DFT results

Crystal & Symmetry & Case & Method & Remark & Result \\
\hline
natively oxidized Cu (modeled by Cu₂O(100), 5.6 μ-OH/nm²) vs amorphous SiO₂ (4.1 OH/nm²) & - & initial uptake of tricarbonyl(trimethylenemethane)ruthenium after the inhibitor trimethoxy(propyl)silane (100 Pa; a layer with a one-molecule gap in each cell wherever it stays), P_prec = 10 Pa & transition-state theory on r²SCAN+rVV10 (no better than guessing on published processes) & this method missed its lab check on sticking probabilities; first steps on ideal surfaces, not a film's selectivity; one patch of a glass that a learned potential made; the limits are for a further step that takes 1 s or no time; the reference surface relaxed to a lower form; the slab has a lower form; this approach missed its lab check on selectivity; uptake on oxidised Cu may be too low & lower bound on log10 of the oxidized Cu:SiO₂ uptake-rate ratio at 150 °C -3.8; lower bound on log10 of the oxidized Cu:SiO₂ uptake-rate ratio at 250 °C -3.2; lower bound on log10 of the oxidized Cu:SiO₂ uptake-rate ratio at 350 °C -2.7; upper end of the estimated range of log10 of the oxidized Cu to SiO₂ uptake rate ratio at 150 °C 0.0; upper end of the estimated range of log10 of the oxidized Cu to SiO₂ uptake rate ratio at 250 °C 1.6; upper end of the estimated range of log10 of the oxidized Cu to SiO₂ uptake rate ratio at 350 °C 3.5 \\
5-cation-layer free-standing (111) slab of cubic P-43m HfO₂ & - & in-plane lattice relaxed, with areas as cut, bare, held to its symmetry & r²SCAN+rVV10 & not checked against measurements; keeps its phase only while its symmetry is held & ECoN in cation layer 1 (numbered from the side with the higher vacuum level) 6.7; ECoN in cation layer 2 (numbered from the side with the higher vacuum level) 7.4; ECoN in cation layer 3 (numbered from the side with the higher vacuum level) 7.2; ECoN in cation layer 4 (numbered from the side with the higher vacuum level) 7.2; ECoN in cation layer 5 (numbered from the side with the higher vacuum level) 6.7 \\
the gas-phase reaction WBr3 → WBr2 + Br & - & - & ωB97M(2)//PBE0-D3(BJ) & not checked against measurements; a ground state's spin is unsure & ΔH_298K of reaction 367.7 kJ mol⁻¹ \\
amorphous Al₂O₃ surface of 7.2 OH/nm² carrying the O-MoOCl₃* product of the MoOCl₄ step O-H* + MoOCl₄ → O-MoOCl₃* + HCl & - & H2 adsorbed, 1.11 nm² periodic slab, gas held at 10 Pa & transition-state theory on rev-vdW-DF2//r²SCAN+rVV10 & not checked against measurements; one patch of a glass that a learned potential made; the slab has a lower form & base-10 logarithm of the equilibrium fractional coverage of the intact adsorbate at 250 °C, without reactions -8.3 \\
CoAl(110)/Pca2_1-ZrO₂(001)/CoAl(110) heterostructure under short-circuit boundary conditions & - & 8 cation monolayers, CsCl-structured CoAl epitaxially strained to the film, atomically sharp interfaces, single domain, P measured from cubic fluorite, layers counted from the interface P points away from & r²SCAN+rVV10 & not checked against measurements; the electrode is strained by up to 6.5% & LDOS at EF (cation plane 7) 0.0034 per eV per cation; LDOS at EF (cation plane 8) 0.060 per eV per cation \\
non-crystalline Si₃N₄ with 4.3 surface NH₂ and 4.3 surface NH per square nanometer & - & reaction N-H* + HfCp2Me2 → N-Hf(C5H5)2Me* + CH4 (HfCp2Me2 = bis(cyclopentadienyl)dimethylhafnium) at a full inhibitor layer of acetic acid (bound by AcOH + NH2* → C2H3O2* + NH3; 4.3 per nm²), 1.16 nm² of surface per supercell & rev-vdW-DF2//r²SCAN+rVV10 & not checked against measurements; from a constrained structure, not a true saddle; its edge-sharing tetrahedra may be unusually reactive; one patch of a glass that a learned potential made; the slab has a lower form & transition-state energy relative to the separated reactants 1.22 eV; reaction barrier from the adsorbed state 1.97 eV; transition-state destabilization by the inhibitor (positive if raised), inhibited minus uninhibited surface at their respective best sites 1.05 eV \\
an isolated pair of neutral Cl and Y atoms & - & lowest electronic state found, head-on collision, by centre-of-mass energy & scalar-relativistic MP2 & not checked against measurements & minimum interatomic separation R_min in a collision at 3000 eV 0.3659 Å \\
gas-phase reaction InFCl2 → InFCl + Cl & - & - & a collision-limit estimate on ωB97M-V//PBE0-D3(BJ) & not checked against measurements & log₁₀ of the upper-bound high-pressure-limit rate coefficient in s⁻¹ at 200 °C -22.6; log₁₀ of the upper-bound high-pressure-limit rate coefficient in s⁻¹ at 300 °C -15.7; log₁₀ of the upper-bound high-pressure-limit rate coefficient in s⁻¹ at 400 °C -10.8 \\
clean platinum (111) surface & - & reaction MoF6 → MoF5* + F*, 1.07 nm² of surface per supercell & r²SCAN+rVV10 & this method missed its lab check on barriers; a higher saddle may lie on the way; a structure isn't fully relaxed; its electronic state is in doubt & reaction barrier from the adsorbed state 0.88 eV \\
β2(2×4) reconstruction of otherwise bare GaAs(001) & - & reaction C2H5* → H* + C2H4(g) (β-hydride elimination; the group's β H atom goes to a surface Ga atom that is bonded to its site) at the two atoms of one dimer (As-C2H5 and bare As), outermost-layer dimer, 2.55 nm² slab cell & r²SCAN+rVV10 & - & ZPE correction to the reaction energy, with separated products as the final state -0.22 eV \\
wurtzite AlN with 8.33% Lu on the cation sublattice & - & (0001) monodomain film, in-plane biaxial strain +3%, a single quasi-random Al₄₄Lu₄N₄₈ configuration & r²SCAN+rVV10 & - & clamped-ion piezoelectric constant e33 -0.28 C/m²; e33, ionic part 2.67 C/m²; clamped-ion component C33 of the elastic tensor 392 GPa \\
non-crystalline In-Ga oxide of metal composition In:Ga = 2:1 & - & O atom (bonded to 4 In; 3.10 Å from the defect) at interstitial H (charge -1; as H on metal; nearest metals In at 1.9 Å, In at 1.9 Å, In at 2.8 Å, In at 3.0 Å and In at 3.3 Å) & r2SCAN & such values missed their lab check; a learned potential made the glass; usually not the lowest form at this charge; includes a lasting rearrangement of the glass & C_Q (e²qQ/h) of ¹⁷O -2.48 MHz; quadrupolar asymmetry parameter ηQ 0.73 \\
S at the asymmetric Σ75 52.2° GB with planes (3 -4 0)/(2 -11 10) in face-centred cubic Cu & - & lowest-energy configuration found, 8.34 solute atoms/nm² & r2SCAN & the solute changed the boundary's structure; a lower structure may exist & minimum S-Cu distance 2.23 Å; Bader charge averaged over the sulfur impurity atoms -0.79 e; average volume of Voronoi cells centered on S solute atoms 14.1 Å³ \\
180° polarization domain wall on the (010) plane of orthorhombic ZrO₂ (space group No. 29, Pca2_1) & - & tetragonal pattern kept, polar layers shifted by half a cell, -1% biaxial strain perpendicular to the polar axis & HSE06 on r²SCAN+rVV10 geometries & not checked against measurements & domain wall formation energy (DWE) 263 mJ/m²; barrier to translate the whole wall by one step with each O remaining in its original cation tetrahedron 43.8 mJ/m² \\
an isolated pair of neutral B and Ti atoms & - & lowest electronic state found, classical scattering by the repulsive part of the potential, by centre-of-mass energy & scalar-relativistic MP2 & not checked against measurements; less sure, as one determinant describes the pair poorly & σMT(E = 100 eV) 1.84 Å²; σMT(E = 300 eV) 1.02 Å²; σMT(E = 1000 eV) 0.419 Å²; σMT(E = 3000 eV) 0.163 Å² \\
EuGe2-type calcium disilicide & - & after r2SCAN structural relaxation & HSE06 + Boltzmann transport with a constant mean free path & not checked against measurements & relative resistivity change in a transverse magnetic field (orbital effect, averaged over three axes, B times mean free path of 100 T nm) 0.77 %; relative resistivity change in a transverse magnetic field (orbital effect, averaged over three axes, B times mean free path of 1000 T nm) 42 %; ordinary (orbital) longitudinal magnetoresistance averaged over three axes at a field–mean-free-path product of 100 T nm 0.21 %; ordinary (orbital) longitudinal magnetoresistance averaged over three axes at a field–mean-free-path product of 1000 T nm 8.0 % \\
the gas-phase dissociation MoO2Cl(NEtMe) → MoO2(NEtMe) + Cl & - & - & r²SCAN-D4//ωB97X-D3(BJ) & not checked against measurements & bond dissociation energy at 0 K 4.47 eV \\
CHNH₂* → CHNH* + H* on Al/Ir-terminated IrAl(110) & - & - & optB88-vdW//rev-vdW-DF2 & the same calculation in rev-vdW-DF2 missed its lab check & activation barrier relative to the adsorbed reactant 0.94 eV \\
one Ni atom on free-standing monolayer 1H-MoS2 with a 21.8° tilt boundary of pentagons and heptagons, with S-S bonds & - & at its deepest site & r²SCAN+rVV10 & - & distance from the sheet's mid-plane 0.00 Å; Ni Bader charge 0.29 e; shortest Ni-S distance 2.15 Å; shortest Ni-Mo distance 2.66 Å \\
H₂SO₄-mediated Si–O bond hydrolysis in SiF₃–OSi(OH)₃ (SiO₂ cluster model) in water & - & extra explicit H2O: 3, etchant: 1 mol/L, preassociated, mechanism: associative & ωB97M-V/SMD//B3LYP-D4 & this method missed its lab check & Gibbs energy change ΔG for forming the prereaction complex from the separated reactants at 25 °C 14.4 kJ mol⁻¹; relative Gibbs energy of intermediate 1 (adduct, 25 °C, separated reactants = 0) 24.3 kJ mol⁻¹; Gibbs free energy of TS2 (2 H transfers) relative to the separated reactants at 25 °C 46.3 kJ mol⁻¹; relative free energy at 25 °C of the adduct formed as the second intermediate, with the sum of the isolated reactants set to zero 32.3 kJ mol⁻¹; ΔG‡ for H transfer via TS3 measured from the separated reactants at 25 °C 42.7 kJ mol⁻¹; ΔG(INT3, adduct) vs. separated reactants at 25 °C 36.2 kJ mol⁻¹ \\
interstitial H at the coincidence interface of B20 CoSi(001) with O-terminated α-quartz SiO2(0001) & - & A = 1.54 nm² per solute, coincidence lattice of 8:7 surface meshes, azimuthal rotation 0°, SiO₂ strained by 2.9% and 1.8% & r2SCAN & not checked against measurements; an idealized interface, with no sites tried inside the SiO2; the partner has distorted; the host has moments that may be an artifact; the interface was relaxed in a higher electronic state & energy of the solute at its most stable segregation site minus that at an interstitial site in bulk CoSi -1.26 eV \\
amorphous oxide with a metal composition of In:Ga:Zn = 3:1:1 & - & O atom (bonded to 3 In; 3.19 Å from the defect) at interstitial H (charge -1; as H on metal; nearest metals In at 1.8 Å, In at 2.2 Å, Ga at 2.9 Å, In at 3.0 Å and Zn at 3.7 Å) & LAK on r²SCAN geometries & such values missed their lab check; a learned potential made the glass; usually not the lowest form at this charge; includes a lasting rearrangement of the glass & C_Q (e²qQ/h) of ¹⁷O 4.63 MHz \\
CH₂CO* → CH₂* + CO* on Mo(111) & - & - & harmonic transition-state theory on r²SCAN+rVV10//rev-vdW-DF2 & the same calculation in rev-vdW-DF2 missed its lab check on barriers & log10(kf/s⁻¹) at 200 °C 8.3; log10(kf/s⁻¹) at 300 °C 9.1; log10(kf/s⁻¹) at 400 °C 9.7; log10 of the site-normalized backward rate constant in s⁻¹ at unit coverages, 300 °C 7.9; log10 γ at 300 °C, γ = reaction probability per gas-surface collision 0.0 \\
gas-phase electron–IrOF₄ collision process yielding the IrF₄⁺ fragment ion, a neutral O atom and 2 free electrons & - & - & CCSD(T)//ωB97X-D3(BJ) & not checked against measurements; some of this molecule's thresholds have a large triples correction; a ground state's spin is unsure & minimum energy thermochemically required for the reaction at 0 K 14.89 eV \\
cubic SiC (3C, F-43m) doped with 4.5×10²⁰ cm⁻³ Ga (0.926% of the Si sites) & - & regularly spaced neutral dopants, constrained to the pristine r2SCAN cell, no SO coupling & LAK on r²SCAN geometries & not checked against measurements & E_VBM − EF of the pure host at equal hole concentration with a homogeneous compensating background charge 0.068 eV \\
amorphous oxide with a metal composition of In:Ga:Zn = 3:1:2 & - & O atom (neighbours Ga at 1.81 Å (which has 4 O), Zn at 1.87 Å (4 O), In at 2.27 Å (6 O)), quenched configuration 3, free of defects, after an energy-lowering rearrangement, broadening width 1 eV, measured ZnO peak used as the energy calibration standard & r²SCAN with a full core hole & not checked against measurements; a learned potential made the glass & O K-edge XAS peak cross-section (1st of 2 peaks) 0.92 Mb; peak absorption cross section at the oxygen K edge (2nd peak out of 2) 0.54 Mb \\
gaseous [CuBr]2 & - & - & PBE0-D3(BJ) & - & μ 0.02 D; E_HOMO -6.98 eV; theoretical E_LUMO − E_HOMO 4.94 eV; zero-point vibrational correction 6.1 kJ mol⁻¹; entropy at 298 K and standard pressure 355 J/(mol K); harmonic IR peak position of the most intense band 247 cm-1 \\
substitutional Sb atom in the topmost atomic layer of the stepped Ru(10-15) surface & - & - & rev-vdW-DF2 & this method missed its lab check on pure metals & substitution energy of Sb for Ru (Sb referenced to gas-phase SbH₃ minus 3/2 H₂, Ru to solid Ru) -4.08 eV; E_segr from a like site at 3.9 Å depth to this site (negative if exothermic) -3.52 eV \\
the gas-phase dissociative ionization e⁻ + FeOBr2 → FeOBr⁺ + Br + 2 e⁻ & - & - & PBE0-D3(BJ)//ωB97X-D3(BJ) & not checked against measurements & minimum energy thermochemically required for the reaction at 0 K 11.92 eV \\
Al₃Sc (scandium trialuminide) & Pm-3m, #221 & self-supporting film (orientation (111), thickness 1.89 nm), 8 atomic planes, ordered array of 3.5 N adatoms per nm² on the upper surface & r2SCAN & - & relaxed interlayer distance between layers 1 and 2 from the top 2.538 Å; relaxed interlayer distance between layers 2 and 3 from the top 2.381 Å; relaxed interlayer distance between layers 3 and 4 from the top 2.368 Å \\
the gas-phase reaction Sr(NH2)2 → Sr(NH2) + NH2 & - & - & CCSD(T)//PBE0-D3(BJ) & not checked against measurements & bond dissociation energy at 298 K (as an enthalpy) 303.1 kJ mol⁻¹ \\
nitrided SiO2 on 4H-SiC(11-20) & - & Si atom (bonded to 4 O at 1.58 to 1.61 Å; 2.0 Å into the amorphous SiO2 from the interface) in a stack & HSE06 & one small model of the interface & ground-state IAO charge of Si 1.83 e \\